We ran r²SCAN+rVV10 on CF3 adsorbed on Si(100)-(2×1), with one H on each dimer atom (coverage 0.85 per nm², intact) (remark: at best metastable, as a reacted form is lower in r2SCAN+rVV10; a bond of the surface opens) and found that its vacuum energy level shift on adsorption is 0.33 eV and its adsorbate magnetic moment, Hirshfeld spin analysis, magnitude is 0.05 μB.